Calculated properties

DFT (r2SCAN) predicts that C2Cr4GaZn (P-6m2, No. 187) has a density of 6.38 g/cm³, an energy above competing phases of 39 meV/atom, a cohesive energy of 4.22 eV/atom and a states at Fermi level of 0.30 per eV per atom.